Computed values

compound & space group & case & functional & DOS near EF (about ±0.4 eV) [states/eV per atom] \\
\hline
Al5Ge & Cmmm & Al_Ge^{×}, 36-atom cell & r²SCAN+SOC & 0.384 \\